When YCu4P2 (space group No. 136) is calculated with DFT-PBEsol, the elastic stiffness constant C33 is 246.8 GPa, the elastic stiffness constant C44 is 69.66 GPa, the isotropic Poisson ratio (VRH) is 0.295, the longitudinal sound velocity vl (polycrystalline) is 5.722 km/s, the vt (polycrystal) is 3.085 km/s and the Debye temperature derived from elastic moduli is 428.8 K.
We ran DFT-PBEsol on Y3Ag2Al (space group No. 164) and found that its elastic stiffness constant C33 is 129.0 GPa, its elastic stiffness constant C44 is 27.96 GPa, its isotropic Poisson ratio (VRH) is 0.331, its longitudinal sound velocity vl (polycrystalline) is 4.239 km/s, its vt (polycrystal) is 2.130 km/s and its Debye temperature derived from elastic moduli is 249.9 K.
When PdNi2Sn (space group No. 123) is calculated with DFT-PBEsol, the elastic stiffness constant C33 is 249.0 GPa, the elastic stiffness constant C44 is 103.3 GPa and the isotropic Poisson ratio (VRH) is 0.313.
When V8O (space group No. 136) is calculated with DFT (r2SCAN), the elastic stiffness constant C33 is 335.0 GPa, the elastic stiffness constant C44 is 53.26 GPa, the isotropic Poisson ratio (VRH) is 0.351, the longitudinal sound velocity vl (polycrystalline) is 6.936 km/s, the vt (polycrystal) is 3.324 km/s and the Debye temperature derived from elastic moduli is 480.9 K.
We ran DFT-PBEsol on BaSrAg2Zn2 (space group P-3m1) and found that its elastic stiffness constant C33 is 35.13 GPa, its elastic stiffness constant C44 is 14.43 GPa, its isotropic Poisson ratio (VRH) is 0.355, its longitudinal sound velocity vl (polycrystalline) is 2.993 km/s, its vt (polycrystal) is 1.417 km/s and its Debye temperature derived from elastic moduli is 160.0 K.
We ran DFT-PBEsol on HfTa2MoC4 (space group No. 119) and found that its elastic stiffness constant C33 is 717.6 GPa, its elastic stiffness constant C44 is 170.6 GPa and its isotropic Poisson ratio (VRH) is 0.229.
We ran DFT-PBEsol on Rh2In2Sn (space group No. 127) and found that its elastic stiffness constant C33 is 138.9 GPa, its elastic stiffness constant C44 is 69.04 GPa, its isotropic Poisson ratio (VRH) is 0.369, its longitudinal sound velocity vl (polycrystalline) is 4.284 km/s, its vt (polycrystal) is 1.951 km/s and its Debye temperature derived from elastic moduli is 248.5 K.
When Ti2Nb2GaC3 (space group No. 194) is calculated with hybrid DFT (HSE06), the elastic stiffness constant C33 is 344.2 GPa, the elastic stiffness constant C44 is 155.7 GPa and the isotropic Poisson ratio (VRH) is 0.207.
When Tl2CdGeSe4 (space group No. 121) is calculated with DFT-PBEsol, the elastic stiffness constant C33 is 74.73 GPa, the elastic stiffness constant C44 is 10.00 GPa, the isotropic Poisson ratio (VRH) is 0.322, the longitudinal sound velocity vl (polycrystalline) is 2.548 km/s, the vt (polycrystal) is 1.305 km/s and the Debye temperature derived from elastic moduli is 146.4 K.
When Zr4TaC4 (space group No. 87) is calculated with DFT-PBEsol, the elastic stiffness constant C33 is 393.2 GPa, the elastic stiffness constant C44 is 110.8 GPa, the isotropic Poisson ratio (VRH) is 0.236, the longitudinal sound velocity vl (polycrystalline) is 6.948 km/s, the vt (polycrystal) is 4.085 km/s and the Debye temperature derived from elastic moduli is 563.7 K.
We ran DFT-PBEsol on TiSiC2 (space group P-4m2) and found that its elastic stiffness constant C33 is 307.0 GPa, its elastic stiffness constant C44 is 63.59 GPa, its isotropic Poisson ratio (VRH) is 0.333, its longitudinal sound velocity vl (polycrystalline) is 8.975 km/s, its vt (polycrystal) is 4.490 km/s and its Debye temperature derived from elastic moduli is 662.5 K.
When CuCd2AlS4 (space group No. 82) is calculated with DFT (r2SCAN), the elastic stiffness constant C33 is 87.56 GPa, the elastic stiffness constant C44 is 35.90 GPa, the isotropic Poisson ratio (VRH) is 0.344, the longitudinal sound velocity vl (polycrystalline) is 4.984 km/s, the vt (polycrystal) is 2.430 km/s and the Debye temperature derived from elastic moduli is 291.9 K.
We ran DFT-PBEsol on RbCrSe2 (space group R-3m) and found that its elastic stiffness constant C33 is 85.74 GPa, its elastic stiffness constant C44 is 30.04 GPa, its maximum local spin moment is 2.991 Bohr magnetons, its isotropic Poisson ratio (VRH) is 0.254, its longitudinal sound velocity vl (polycrystalline) is 4.135 km/s and its vt (polycrystal) is 2.375 km/s.
When NbRu2RhAl2 (space group No. 99) is calculated with DFT-PBEsol, the elastic stiffness constant C33 is 336.1 GPa, the elastic stiffness constant C44 is 105.3 GPa, the isotropic Poisson ratio (VRH) is 0.312, the longitudinal sound velocity vl (polycrystalline) is 6.237 km/s, the vt (polycrystal) is 3.261 km/s and the Debye temperature derived from elastic moduli is 450.4 K.
We ran DFT-PBEsol on ordered ZnW0.5Mo0.5N2 (space group No. 187) and found that its elastic stiffness constant C33 is 482.6 GPa, its elastic stiffness constant C44 is 59.32 GPa, its isotropic Poisson ratio (VRH) is 0.319, its longitudinal sound velocity vl (polycrystalline) is 6.598 km/s, its vt (polycrystal) is 3.401 km/s and its Debye temperature derived from elastic moduli is 531.8 K.
When Pt4AgCu5 (space group P4/mmm) is calculated with DFT-PBEsol, the elastic stiffness constant C33 is 216.7 GPa, the elastic stiffness constant C44 is 95.17 GPa, the isotropic Poisson ratio (VRH) is 0.357, the longitudinal sound velocity vl (polycrystalline) is 4.394 km/s, the vt (polycrystal) is 2.070 km/s and the Debye temperature derived from elastic moduli is 292.1 K.
We ran DFT-PBEsol on Cd3InGaO6 (space group No. 160) and found that its elastic stiffness constant C33 is 222.1 GPa, its elastic stiffness constant C44 is 19.18 GPa and its isotropic Poisson ratio (VRH) is 0.408.
When ordered Zr0.5Ti0.5As (space group No. 186) is calculated with DFT-PBEsol, the elastic stiffness constant C33 is 215.7 GPa, the elastic stiffness constant C44 is 123.3 GPa, the isotropic Poisson ratio (VRH) is 0.260, the longitudinal sound velocity vl (polycrystalline) is 5.896 km/s, the vt (polycrystal) is 3.356 km/s and the Debye temperature derived from elastic moduli is 421.4 K.
When ZnAl2SiAs4 (space group No. 121) is calculated with DFT-PBEsol, the elastic stiffness constant C33 is 110.8 GPa, the elastic stiffness constant C44 is 53.69 GPa, the isotropic Poisson ratio (VRH) is 0.264, the longitudinal sound velocity vl (polycrystalline) is 5.543 km/s, the vt (polycrystal) is 3.140 km/s and the Debye temperature derived from elastic moduli is 370.1 K.
When HfTa2Ge2 (space group P4/mbm) is calculated with DFT (r2SCAN), the elastic stiffness constant C33 is 296.1 GPa, the elastic stiffness constant C44 is 119.2 GPa, the isotropic Poisson ratio (VRH) is 0.254, the longitudinal sound velocity vl (polycrystalline) is 4.965 km/s, the vt (polycrystal) is 2.851 km/s and the Debye temperature derived from elastic moduli is 366.1 K.
When Ru2CoAl3 (space group No. 123) is calculated with DFT-PBEsol, the elastic stiffness constant C33 is 340.3 GPa, the elastic stiffness constant C44 is 133.2 GPa, the isotropic Poisson ratio (VRH) is 0.265, the longitudinal sound velocity vl (polycrystalline) is 6.958 km/s, the vt (polycrystal) is 3.933 km/s and the Debye temperature derived from elastic moduli is 559.7 K.
We ran rVV10 on Ta2Pd (space group No. 129) and found that its elastic stiffness constant C33 is 250.3 GPa, its elastic stiffness constant C44 is 90.91 GPa, its isotropic Poisson ratio (VRH) is 0.341, its longitudinal sound velocity vl (polycrystalline) is 4.408 km/s, its vt (polycrystal) is 2.165 km/s and its Debye temperature derived from elastic moduli is 278.7 K.
We ran DFT-PBEsol on TaNb2WC4 (space group No. 160) and found that its elastic stiffness constant C33 is 572.6 GPa, its elastic stiffness constant C44 is 264.7 GPa, its isotropic Poisson ratio (VRH) is 0.238, its longitudinal sound velocity vl (polycrystalline) is 7.413 km/s, its vt (polycrystal) is 4.346 km/s and its Debye temperature derived from elastic moduli is 649.2 K.
When Ti2PtSi2 (space group No. 127) is calculated with hybrid DFT (HSE06), the elastic stiffness constant C33 is 226.4 GPa, the elastic stiffness constant C44 is 123.7 GPa, the isotropic Poisson ratio (VRH) is 0.265, the longitudinal sound velocity vl (polycrystalline) is 6.435 km/s, the vt (polycrystal) is 3.639 km/s and the Debye temperature derived from elastic moduli is 493.8 K.
We ran DFT-PBEsol on Cs4BeP2 (space group No. 166) and found that its elastic stiffness constant C33 is 36.04 GPa, its elastic stiffness constant C44 is 5.28 GPa, its isotropic Poisson ratio (VRH) is 0.297, its longitudinal sound velocity vl (polycrystalline) is 2.623 km/s, its vt (polycrystal) is 1.409 km/s and its Debye temperature derived from elastic moduli is 138.4 K.
We ran DFT-PBEsol on Zr6SiSb2 (space group P-62m) and found that its elastic stiffness constant C33 is 192.4 GPa, its elastic stiffness constant C44 is 73.65 GPa, its isotropic Poisson ratio (VRH) is 0.280, its longitudinal sound velocity vl (polycrystalline) is 5.454 km/s, its vt (polycrystal) is 3.016 km/s and its Debye temperature derived from elastic moduli is 362.2 K.
We ran DFT-PBEsol on BaIrRhP2 (space group No. 119) and found that its elastic stiffness constant C33 is 126.0 GPa, its elastic stiffness constant C44 is 37.81 GPa, its isotropic Poisson ratio (VRH) is 0.269, its longitudinal sound velocity vl (polycrystalline) is 4.619 km/s, its vt (polycrystal) is 2.597 km/s and its Debye temperature derived from elastic moduli is 320.9 K.
We ran DFT-PBEsol on Ta3NbC2N2 (space group P-6m2) and found that its elastic stiffness constant C33 is 828.7 GPa, its elastic stiffness constant C44 is 153.6 GPa, its isotropic Poisson ratio (VRH) is 0.251, its longitudinal sound velocity vl (polycrystalline) is 6.690 km/s, its vt (polycrystal) is 3.857 km/s and its Debye temperature derived from elastic moduli is 574.0 K.
When Au2In2SnBi (space group No. 160) is calculated with DFT-PBEsol, the elastic stiffness constant C33 is 89.60 GPa, the elastic stiffness constant C44 is 15.50 GPa, the isotropic Poisson ratio (VRH) is 0.405, the longitudinal sound velocity vl (polycrystalline) is 2.969 km/s, the vt (polycrystal) is 1.185 km/s and the Debye temperature derived from elastic moduli is 136.8 K.
We ran DFT-PBEsol on SrPd2ZnAl (space group No. 119) and found that its elastic stiffness constant C33 is 114.6 GPa, its elastic stiffness constant C44 is 30.32 GPa, its isotropic Poisson ratio (VRH) is 0.375, its longitudinal sound velocity vl (polycrystalline) is 4.069 km/s, its vt (polycrystal) is 1.821 km/s and its Debye temperature derived from elastic moduli is 227.3 K.
When RbLiGeF6 (space group No. 149) is calculated with DFT (LDA), the elastic stiffness constant C33 is 60.10 GPa, the elastic stiffness constant C44 is 21.44 GPa, the isotropic Poisson ratio (VRH) is 0.312, the longitudinal sound velocity vl (polycrystalline) is 4.130 km/s, the vt (polycrystal) is 2.160 km/s and the Debye temperature derived from elastic moduli is 294.6 K.
We ran DFT-PBEsol on HfPtPd2 (space group No. 123) and found that its elastic stiffness constant C33 is 324.1 GPa, its elastic stiffness constant C44 is 121.4 GPa and its isotropic Poisson ratio (VRH) is 0.298.